trigonal Fr$_3$Sb$_2$Br$_9$ [P$\bar{3}$m1, trigonal] was studied in r²SCAN+rVV10, where its average Fr Bader charge equals 0.87 e, its average Sb Bader charge equals 1.40 e and its average Br Bader charge equals -0.60 e.

Within r²SCAN, rhombohedral Sc$_8$C$_3$N [R$\bar{3}$m, rhombohedral] is found to have a K$_0$ of 94 GPa.

tetragonal ZrPd$_3$Zn$_2$ [P4/mmm, tetragonal] was studied in r²SCAN, where its net magnetic moment μ equals 0.00 μB per atom.

Within r²SCAN, orthorhombic YCuSnSeS$_2$ [Cmcm, orthorhombic] is found to have an E$_{hull}$ of 81 meV per atom, a cohesive energy E$_c$ of 4.43 eV/atom, a density of 5.11 g/cm^3 and an energy of formation including the spin-orbit interaction of -1.136 eV/atom.